[DFT-HSE06] YCl3, sheet: electron affinity χ = 2.77 eV
[DFT (LDA)] In5AlPSb5 (space group Cm): atomic volume = 31.2 A^3/atom
[rev-vdW-DF2] SnGeTe2 (space group Pmn21), at 2 GPa: longest Ge bond length in the first coordination shell = 2.818 angstrom, volumetric strain = -6.183 %
[PET-OMat-S (machine-learned potential)] MnFe2Co2Ni7 (space group Pmmm, no. 47), -1% isotropic strain within the (001) plane: energy relative to the unstrained structure = 1.476 meV per atom, ⟨σ∥⟩ (tension positive) = -2.188 GPa
[PET-OMAD-S (machine-learned potential)] Al2O3 (space group R3m, no. 160), -3% isotropic strain within the (0001) plane: energy relative to the unstrained structure = 32.41 meV per atom, ⟨σ∥⟩ (tension positive) = -20.19 GPa
[DFT-PBEsol] Co2SiGe (space group Pmc21), -1.6% uniaxial strain along [100]: density of states N(E) averaged over approximately EF ± 0.2 eV = 0.693 states/eV per atom
[DFT-PBEsol] CdB2HfO6 (space group R-3, no. 148): atomic volume = 10.8 A^3/atom
[DFT-PBE] KLiMoCl6 (space group F-43m, no. 216) (remark: doubtful: it includes the strain energy of another functional's geometry): E_form = -1.31 eV per atom
[vdW-DF-cx] ordered Zr0.25Ti0.75O2 (space group P2/m, no. 10): reciprocal of the direction-averaged inverse hole effective mass = 2.182 mₑ
[DFT-PBE] AgBSi (space group P63/mmc), at 5 GPa: atomic volume = 13.8 A^3/atom
[PET-OMat-S (machine-learned potential)] vacancy-ordered double perovskite K2SnCl6 (space group Fm-3m, no. 225), under uniaxial strain of +2% in the [111] direction, other dimensions fixed: energy relative to the unstrained structure = 0.723 meV per atom, tension-positive uniaxial stress = 0.374 GPa
[DFT-PBEsol] argutite (GeO2), -2% isotropic strain within the (001) plane (remark: doubtful): energy relative to the unstrained structure = 10.10 meV per atom